* ScInO3 (P63/mmc): r2SCAN shifted to the HSE06 gap ordinary refractive index at 589 nm 2.05, index of refraction for c-polarized light (589 nm) 2.00
* sodium ruthenium osmium oxide (Na2RuOsO6) (#14): r2SCAN shifted to the HSE06 gap RI at 589 nm (along b) 1.69, principal refractive index at 589 nm (11° from a) 1.58, principal index of refraction at λ = 589 nm with vibration direction 25° from c 1.64
* CoNiO12P4 (#15): r2SCAN+U shifted to the HSE06 gap refractive index nearly perpendicular to (100) at a wavelength of 589 nm 1.65, RI at 589 nm (along b) 1.66, principal index of refraction at λ = 589 nm with vibration direction 9° from c 1.67
* BaNiH6 (R-3m): r2SCAN shifted to the HSE06 gap ordinary refractive index at 589 nm 2.19, index of refraction for c-polarized light (589 nm) 2.22
* K2TiOSe2 (C2/m): r2SCAN+rVV10 shifted to the HSE06 gap RI at 589 nm (along b) 1.85, principal refractive index at 589 nm (59° from a) 2.14, principal index of refraction at λ = 589 nm with vibration direction 18° from c 2.31
* C7H17EuO11 (#2): r2SCAN+rVV10 shifted to the HSE06 gap principal index of refraction at λ = 589 nm with vibration direction 34° from c 1.54, principal refractive index at 589 nm (28° from a) 1.59, 589 nm refractive index along an indicatrix axis inclined at 35° to b 1.68
* calcium promethium copper selenide (CaPmCuSe3) (#11): r2SCAN+rVV10 shifted to the HSE06 gap principal index of refraction at λ = 589 nm with vibration direction 33° from c 2.80, RI at 589 nm (along b) 2.89, principal refractive index at 589 nm (45° from a) 2.92
* GaSb3Se6 (Cmc21): r2SCAN+rVV10 shifted to the HSE06 gap a-axis refractive index at 589 nm 4.63, RI at 589 nm (along b) 4.10, index of refraction for c-polarized light (589 nm) 4.19
* C20H20AgF6N4Sb (#82): r2SCAN+rVV10 shifted to the HSE06 gap ordinary refractive index at 589 nm 1.69, index of refraction for c-polarized light (589 nm) 1.67
* Ge3NaSbTe5 (#160): r2SCAN shifted to the HSE06 gap + SOC ordinary refractive index at 589 nm 4.77, index of refraction for c-polarized light (589 nm) 7.16
* BaCrO6Te (#5): r2SCAN shifted to the HSE06 gap principal index of refraction at λ = 589 nm with vibration direction 24° from c 1.88, 589 nm refractive index along an indicatrix axis inclined at 12° to b 1.99, principal refractive index at 589 nm (28° from a) 2.04
* Ni3O8P2 (#64): r2SCAN+U shifted to the HSE06 gap a-axis refractive index at 589 nm 1.86, RI at 589 nm (along b) 1.84, index of refraction for c-polarized light (589 nm) 1.85
* magnesium manganese chloride (Mg3MnCl8) (#166): r2SCAN+U+rVV10 shifted to the HSE06 gap ordinary refractive index at 589 nm 1.76, index of refraction for c-polarized light (589 nm) 1.73
* Na5LiNi2(CO3)2(PO4)2 (Pm): r2SCAN+U shifted to the HSE06 gap RI at 589 nm (along b) 1.56, principal refractive index at 589 nm (13° from a) 1.61, principal index of refraction at λ = 589 nm with vibration direction 10° from c 1.65
* C4Cd3O12Pb (#155): r2SCAN shifted to the HSE06 gap + SOC ordinary refractive index at 589 nm 1.89, index of refraction for c-polarized light (589 nm) 1.69
* potassium zinc oxide (K2Zn3O4) (#15): r2SCAN shifted to the HSE06 gap RI at 589 nm (along b) 1.86, a-axis refractive index at 589 nm 1.86, refractive index n for 589 nm light polarised normal to (001) 1.87
* PoRb3Se3Ta (#160): r2SCAN shifted to the HSE06 gap + SOC ordinary refractive index at 589 nm 2.38, index of refraction for c-polarized light (589 nm) 2.53
* Cs3Rb2OsO6 (C2/m): r2SCAN shifted to the HSE06 gap principal refractive index at 589 nm (31° from a) 1.64, 589 nm refractive index along an indicatrix axis inclined at 28° to b 1.90, principal index of refraction at λ = 589 nm with vibration direction 50° from c 2.01
* FO3Re (#13): r2SCAN+rVV10 shifted to the HSE06 gap RI at 589 nm (along b) 2.12, index of refraction for c-polarized light (589 nm) 2.12, a-axis refractive index at 589 nm 2.18
* potassium rhodium chloride (K3Rh2Cl9) (#194): r2SCAN+rVV10 shifted to the HSE06 gap ordinary refractive index at 589 nm 1.96, index of refraction for c-polarized light (589 nm) 2.01
* CsRbTcI6 (P312): r2SCAN+rVV10 shifted to the HSE06 gap ordinary refractive index at 589 nm 2.33, index of refraction for c-polarized light (589 nm) 2.66
* zinc tin oxide (Zn2Sn3O8) (#186): r2SCAN shifted to the HSE06 gap ordinary refractive index at 589 nm 1.99, index of refraction for c-polarized light (589 nm) 1.91
* H2IS2Y (#11): r2SCAN+rVV10 shifted to the HSE06 gap principal refractive index at 589 nm (22° from a) 2.18, RI at 589 nm (along b) 2.30, principal index of refraction at λ = 589 nm with vibration direction 10° from c 2.33
* rubidium thallium calcium chloride (RbTl2CaCl5) (#71): r2SCAN+rVV10 shifted to the HSE06 gap a-axis refractive index at 589 nm 1.81, RI at 589 nm (along b) 1.81, index of refraction for c-polarized light (589 nm) 1.87
* GeTe4Tl2Zn (#121): r2SCAN shifted to the HSE06 gap + SOC ordinary refractive index at 589 nm 3.67, index of refraction for c-polarized light (589 nm) 4.47
* ternary skutterudite Ge3Rh2Se3: r2SCAN shifted to the HSE06 gap ordinary refractive index at 589 nm 4.80, index of refraction for c-polarized light (589 nm) 4.65
* AsSbTe3 (#62): r2SCAN+rVV10 shifted to the HSE06 gap a-axis refractive index at 589 nm 5.10, RI at 589 nm (along b) 5.24, index of refraction for c-polarized light (589 nm) 6.20
* As2O6TiZn (#8): r2SCAN shifted to the HSE06 gap n(589 nm) nearly ⊥ ab 1.97, principal refractive index at 589 nm (9° from a) 2.10, RI at 589 nm (along b) 2.15
* strontium tin sulfide (SrSn2S4) (#62): r2SCAN+rVV10 shifted to the HSE06 gap a-axis refractive index at 589 nm 2.65, RI at 589 nm (along b) 2.70, index of refraction for c-polarized light (589 nm) 2.78
* Ba2F5O2V (#2): r2SCAN shifted to the HSE06 gap principal index of refraction at λ = 589 nm with vibration direction 51° from c 1.62, principal index of refraction at λ = 589 nm with vibration direction 39° from c 1.71, principal refractive index at 589 nm (26° from a) 1.82
* calcium gallium oxide (CaGa2O4) (#33): r2SCAN shifted to the HSE06 gap a-axis refractive index at 589 nm 1.80, RI at 589 nm (along b) 1.77, index of refraction for c-polarized light (589 nm) 1.80; vs observed: CaGa2O4 (phase not stated): refractive index = 1.751 (at 589 nm, least principal value)
* silver vanadium fluoride (AgV2F12) (#2): r2SCAN+rVV10 shifted to the HSE06 gap principal index of refraction at λ = 589 nm with vibration direction 30° from c 1.76, 589 nm refractive index along an indicatrix axis inclined at 8° to b 1.87, principal refractive index at 589 nm (37° from a) 1.89